compound, symmetry, case, method, remark, electron effective mass m* [m₀]
BaSbSe2F, P21/c, "sheet, 1 layer", rVV10, -, 0.25
ordered W0.5Mo0.5Se0.5Te1.5, "Pmn21, no. 31", "2D slab, 1L nanosheet", SCAN, -, 0.45
ordered AgBTe0.5Se1.5, "P1, no. 1", -, DFT-PBEsol, -, 0.31
magnesium acetylide (MgC2), "C2/m, no. 12", -, BEEF-vdW, -, 0.49
ZrSn2S4Se2, "C2/m, no. 12", "2D slab, 2 layers thick", HISS, -, 0.76
ordered GeS0.25Se0.75, "P21/m, no. 11", "2D slab, 2 layers thick", r2SCAN+rVV10, doubtful, 0.34
RbPt2Se2S, "C2/m, no. 12", -, DFT-PBEsol, -, 0.38
MgAu2F8, "C2/m, no. 12", -, rVV10, doubtful, 1.18
In2SnBr2I2, "C2/m, no. 12", -, DFT-PBEsol, -, 0.44
K3InBr4, "I4/mmm, no. 139", -, HSE03, -, 0.43
In3GaAl2P6, "Cm, no. 8", -, DFT-r2SCAN, -, 0.35
BeAg2SiTe4, "I-4, no. 82", -, DFT-PBEsol, -, 0.25
KIrF6, R-3m, -, r2SCAN+rVV10, doubtful, 5.65
ordered Mg0.5Zn0.125Cd0.375Te, "C2, no. 5", -, r2SCAN+D3(BJ), -, 0.16
K5AuCl4, C2/m, -, TASK, -, 0.96
CsRb3Mg4P4, I4mm, -, DFT (LDA), doubtful: the result may owe much to the strain of another method's geometry, 0.16
HfGeO4, P21/c, -, DFT-r2SCAN, -, 0.45
SrSbS2I, "P21/m, no. 11", -, DFT-PBEsol, -, 0.33
CaPdO3, "P6322, no. 182", -, DFT (LDA), doubtful, 1.95
KSrBi, "P63/mmc, no. 194", -, DFT-r2SCAN, -, 0.08
Cd3Zn2SeTe4, I-4m2, -, DFT-r2SCAN, -, 0.10
ordered Al0.5Ga0.5SbO4, "Cm, no. 8", -, TASK, -, 0.37
Ba4As2S, "Fd-3m, no. 227", -, r2SCAN+D3(BJ), -, 0.43
Ti2FePdSb2, I-42d, -, DFT-r2SCAN, -, 1.53
NaBaHgBi, "F-43m, no. 216", -, mBEEF, doubtful, 0.18
CdSiSbAs, "I212121, no. 24", -, GLLB-SC, -, 0.05
Ag2TeI4, "I4/m, no. 87", -, DFT-r2SCAN, -, 0.76
ordered Mg0.5Zn0.5Si0.5Ge0.5P2, "I-4, no. 82", -, DFT-HSE06, doubtful, 0.56
Zn2Ga2N2SO, "Pm, no. 6", -, DFT-PBEsol, doubtful: the gap is so narrow that the bands may be inverted, 0.12
Ru2OsP12, P1, -, MGGAC, -, 0.53
Pb4CdS3Se2, I4mm, -, TASK, -, 0.22
CaThI6, "C2/m, no. 12", -, DFT-r2SCAN, -, 1.07